First-principles data

With strained cells' stresses (r2SCAN+rVV10), we obtain for Bi3BrSe4 [C2/m] a longitudinal modulus CL as entered in AMSET of 56 GPa.